{"formula": "P in place of Si at the interface of C49-TiSi2(010) on Si(001)", "case": "1.69×10¹⁴ per cm²", "xc": "HSE06 hybrid DFT", "remark": "an idealized interface; the same calculation in r2SCAN failed its lab check", "electron barrier [eV]": 0.62, "hole barrier [eV]": 0.53}
{"formula": "C49-TiSi2/Ge(111) stack", "xc": "r2SCAN with HSE06 band edges", "electron barrier [eV]": 0.65, "hole barrier [eV]": 0.01}